Simulation summary

| Compound | Space group | System | Functional | Remark | γ_surf [J m-2] | observed |
|---|---|---|---|---|---|---|
| theta-alumina (100) surface | - | film 11.5 angstroms in thickness | rigid-ion Morse (force field) | - | 1.72 | Al2O3 (phase not stated): mean surface energy = 0.905 J/m² (polycrystal) |
| wurtzite aluminum arsenide (11-20) surface | - | film 12.0 angstroms in thickness | DFT-PBE | doubtful: it includes the strain energy of another functional's geometry | 0.68 | - |
| Cu2GaAlO4 (11-20) surface | P-3m1 | film 5.9 angstroms in thickness | MACE-MPA-0 (machine-learned potential) | - | 0.96 | - |
| ZrPtSi2 (100) surface | Pmn21 | film 8.1 angstroms in thickness | DFT-PBEsol | - | 1.38 | - |
| MnP-type PdSi | Pnma | (010) surface, 3.5 Å film | PET-OMAD-S (machine-learned potential) | - | 1.46 | - |
| Mg | Fm-3m | (001) surface, 6.8 Å film | MEAM (force field) | - | 0.80 | Mg (P63/mmc): mean surface energy = 0.79 J/m² |
| B19 WIr | Pmma | (001) surface, 9.7 Å film | DFT-PBE | - | 2.52 | - |
| In4Se3 | Pnnm | (110) surface, 9.3 Å film | DFT (LDA) | - | 0.48 | - |